DFT results

Zr2AsTe2 [R-3m]; r2SCAN meta-GGA; V/N 27.1 Å³/atom
vacancy-ordered double perovskite Cs2TeBr6; rev-vdW-DF2; mass per unit volume 4.48 g cm⁻³; E_compound − E_competing phases -116 meV atom⁻¹